Calculated properties

According to PBEsol+DMFT, tetragonal bilayer strontium ruthenate ((110) plane strained biaxially by +1%) has a calculated Eg of 0.00 eV.

According to PET-OMat-S (machine-learned potential), Zr₄CoNiGe₂Si₂ (Cm) has a bulk elastic modulus of 144 GPa.